DFT results

Pt-Sn compound PtSn<sub>4</sub> (Ccce), (001) surface plane, 9.8 Å thick by PW91 → density of states within about 0.2 eV of the Fermi level 0.518 states/eV per atom
calcium palladium arsenide CaPd<sub>2</sub>As<sub>2</sub>, (100) slab, approximately 9 Å thick, indexed in the ordered unit cell, with Sb on the outermost As sites by WC → density of states within about 0.2 eV of the Fermi level 0.503 states/eV per atom